Calculated properties

When AlS in Fmm2 is calculated with HSE06+D3, the computed band gap is 2.29 eV.